With r²SCAN+rVV10, we obtain for a free-standing (001) slab of polar orthorhombic (Pca21) HfO2 with 3 cation layers (spontaneous polarization along c, (1×2) supercell, 1 O²⁻/52 Å² shifted from the − face to the + face) (remark: not checked against measurements; it may have no barrier to the lower form; only metastable) a surface energy (mean of both faces) of 2.38 J/m², an energy relative to the bulk monoclinic (P21/c) phase of 1339.9 meV per cation, an energy change from the bare film (per pair of charges put on the faces, negative if favorable) of -2.078 eV, an energy above the lowest structure found for this film of 279 meV per cation, a vacuum level at the polarization's positive face minus that at its negative face of 0.76 eV and a change in ionisation energy from the bare film (from the bulk band edge, mean of both faces) of 0.60 eV.
With optB88-vdW//r²SCAN+rVV10, we obtain for the reaction Ru(tmm)(CO)3 → RuC7H6O3(NH2)* (in which the surface's Si-N bond parts, with what it took from the surface in brackets; Ru(tmm)(CO)3 = tricarbonyl(trimethylenemethane)ruthenium) on amorphous Si3N4 surface with 4.3 NH2 nm⁻² and 4.3 NH nm⁻² (slab cell with a surface area of 1.16 nm²) (remark: r2SCAN+rVV10 missed its lab check on barriers; its edge-sharing tetrahedra may be unusually reactive; one patch of a glass that a learned potential made; the slab has a lower form) an activation barrier (from the adsorbed state) of 1.61 eV and a transition-state energy (relative to the separated reactants) of 0.84 eV.
With LC-ωPBE-D3(BJ)/SMD//B3LYP-D4 with no outer waters, we obtain for the aqueous conversion of [Co(OH)2(H2O)4]⁺ (octahedral, singlet) to [Co(OH)2(H2O)4]⁺ (octahedral, quintet) (remark: not checked against measurements) a standard Gibbs energy change at 25 °C of 5.7 kJ/mol.
Calculations on an O atom (bonded to 3 In and 1 Zn; 2.57 Å from the defect) at interstitial H (charge -1; as H on metal; nearest metals Ga at 1.6 Å, Zn at 1.8 Å, Ga at 2.9 Å, In at 3.0 Å and Ga at 3.2 Å) in amorphous InGaZnO4 with r2SCAN (remark: not checked against measurements; a learned potential made the glass; usually not the lowest form at this charge; without the cell's charged background, about 0.2 eV higher per unit of positive charge; with the core hole its sign may differ) yield an initial-state O 1s binding-energy shift (relative to its element's mean in the defect-free film) of -0.05 eV and an initial-state O 1s binding-energy shift (relative to the same atom without the defect) of -0.11 eV.
Calculations on adsorbed POF3 on Ru(0001) with rev-vdW-DF2 (remark: some starts fell apart, so it may be short-lived) yield a shortest bond from adsorbate O to surface Ru of 2.08 Å, a shortest bond from adsorbate P to surface Ru of 2.35 Å, a O-P bond length within the adsorbate of 1.84 Å and a longest P-F bond length within the adsorbate of 1.65 Å.
Calculations on the etch step *AsH + HCl(g) → Cl (on 2 Ga) + *AsH-H (HCl splitting its H-Cl bond) on GaAs(100)-(2×2), ending in As dimers with one H each (1.28 nm² cell) with r²SCAN+rVV10 yield a zero-point correction to the activation barrier (from the adsorbed state) of -0.08 eV, a zero-point correction to the transition-state energy (relative to the separated reactants) of -0.05 eV, a zero-point correction to the adsorption energy before reaction of 0.03 eV and a zero-point correction to the reaction energy (from the separated reactants to the product) of 0.04 eV.
With r2SCAN, we obtain for the 10 non-hydroxyl O atoms (those within 4 Å of the defect) at interstitial H (charge -1; as a hydroxyl; nearest metals In at 2.7 Å, In at 2.7 Å, In at 2.9 Å, In at 3.1 Å and Zn at 3.1 Å) in In-Zn-O in the amorphous phase (In:Zn at. ratio 1:1) (remark: not checked against measurements; a learned potential made the glass; it may ionize in a larger cell; metals trap two of the electrons, and in HSE06 such forms are almost never as stable as charge +1; includes a lasting rearrangement of the glass; without the cell's charged background, about 0.2 eV higher per unit of positive charge) a mean initial-state O 1s binding-energy shift (relative to the same atoms without the defect) of -0.15 eV.
Calculations on the (331) twin boundary in C54 TiSi2 (a-axis shortest, c-axis longest) with r2SCAN yield a shortest Si-Si distance of 2.47 Å, a shortest Si-Ti distance of 2.47 Å and a shortest Ti-Ti distance of 2.89 Å.
With RPBE//rev-vdW-DF2, we obtain for N loss from TaNBr3* to give TaBr3* and N* on N-terminated ε-TaN(10-11) (remark: the saddle has no imaginary mode on a rigid slab; the barrier may be too low, as DFT didn't follow the whole path) an activation barrier from the adsorbed reactant of 1.75 eV.
Calculations on an In atom (bonded to 6 O; 3.81 Å from the defect) at an O vacancy (charge 0; the missing O was bonded to 1 In and 3 Zn; nearest metals In at 1.3 Å, Zn at 1.7 Å, Zn at 2.4 Å, Zn at 2.6 Å and Zn at 3.5 Å) in In-Zn-O in the amorphous phase (In:Zn at. ratio 1:2) with HSE06 on r²SCAN geometries (remark: such values missed their lab check, which had only other elements; a learned potential made the glass) yield a quadrupole coupling C_Q of ¹¹⁵In of -178 MHz.
Calculations on a vacancy of Ge next to a vacancy of O in rutile GeO2 [P42/mnm] (charge -1, spin 1/2, about Cs symmetry, nucleus: Ge with 6 O at 1.75 to 1.99 Å, 4.3 Å from the atom with the most spin) with r²SCAN on HSE06 geometries yield a quadrupole coupling eQVzz/h of ⁷³Ge of 24.5 MHz and a net spin on the atom (in its Voronoi cell) of -0.001 electrons.
With PBEsol, we obtain for tetragonal (P42/nmc) Hf0.5Zr0.5O2 with Ce on 6.25% of the cation sites (clamped to the polar phase's (001) plane at -2% biaxial strain, in its own lowest orientation, one quasi-random Hf15Zr15Ce2O64 cell) (remark: the same calculation in r2SCAN+rVV10 missed its lab check) a mean static permittivity (at fixed strain) of 43.4, a static permittivity normal to the film (at fixed strain, with its fourfold axis in the film's plane) of 56.4, a lowest principal static permittivity (at fixed strain) of 21.0, a middle principal static permittivity (at fixed strain) of 52.6 and a highest principal static permittivity (at fixed strain) of 56.5.